Simulation summary

## GaEt3 adsorbed on Si(100)-(2×1), with one NH2 and one H on each dimer, and every NH2 on the same side of the row, coverage 0.85 per nm², intact
r²SCAN+rVV10 results
shortest bond from adsorbate Ga to surface N: 2.17 Å
largest change in Ga-C bond length on adsorption: 0.032 Å

## GaMe3 adsorbed on AlN(0001), with NH2 on three in four of the top Al atoms and NH3 on the rest, 1.00 intact molecules per nm²
r²SCAN+rVV10 results
remark: the slab has an unscreened polarization field
shortest bond from adsorbate Ga to surface N: 2.31 Å
largest change in Ga-C bond length on adsorption: 0.031 Å

## GaMe3 adsorbed on β-Si3N4(0001) with 6.0 NH2 and 6.0 NH per nm², coverage 0.67 per nm², intact
r²SCAN+rVV10 results
shortest bond from adsorbate Ga to surface N: 2.14 Å
largest change in Ga-C bond length on adsorption: 0.030 Å